Simulation summary

A15 IrV3, Rh atom occupying an Ir lattice site (Rh_Ir), 1-in-8 replacement
functional: r2SCAN+rVV10
substitutional energy: 0.8 eV

Sc2Ni6Si (P-3m1), (0001) surface, 15.9 Å film
functional: SG4
work function: 4.5 eV